Computed values

Crystal, Functional, Result
Pm-3n Mo3Si (100)/I41/a SrMoO4 (101) interface, r2SCAN+rVV10, smallest cross-interface atomic separation 2.07 Å; interface dipole barrier 1.93 eV
Pm-3m SrMg (111)/R-3m Al4C3 (0001) interface, r2SCAN+rVV10, smallest cross-interface atomic separation 2.29 Å; interface dipole barrier -0.23 eV
I4/mmm MoSi2 (101)/C2/m HgCdO2 (11-1) interface, r2SCAN+rVV10, smallest cross-interface atomic separation 1.63 Å; interface dipole barrier 0.82 eV
Fd-3m C (111)/C2/c MgGeO3 (110) interface, r2SCAN+rVV10, smallest cross-interface atomic separation 1.39 Å
Pca21 Bi2MoO6 (120)/P3221 SiO2 (10-10) interface, r2SCAN+rVV10, smallest cross-interface atomic separation 1.63 Å
P-31m Ta2N (10-10)/Pnma SrCaGe (001) interface, r2SCAN+rVV10, smallest cross-interface atomic separation 2.49 Å; interface dipole barrier 1.77 eV
Fddd TiGe2 (010)/R-3 ZnGeO3 (0001) interface, r2SCAN+rVV10, smallest cross-interface atomic separation 2.46 Å; interface dipole barrier 0.50 eV
P213 PdGa (110)/Ia-3 In2O3 (110) interface, r2SCAN+rVV10, smallest cross-interface atomic separation 1.82 Å; interface dipole barrier 0.56 eV
Fm-3m Cu (111)/Cmcm Ca3VN3 (010) interface, r2SCAN+rVV10, smallest cross-interface atomic separation 2.08 Å; interface dipole barrier 2.83 eV
I41/amd Sn(110) on Fm-3m HfO2(111), r2SCAN+rVV10, smallest cross-interface atomic separation 2.08 Å; interface dipole barrier 0.30 eV
P63/mmc AuSn (0001)/R3m InGaZnO4 (11-20) interface, r2SCAN+rVV10, smallest cross-interface atomic separation 2.13 Å
Pnnm CuSe2 (010)/P-3m1 Ba3MgNb2O9 (0001) interface, r2SCAN+rVV10, smallest cross-interface atomic separation 2.55 Å; interface dipole barrier 1.12 eV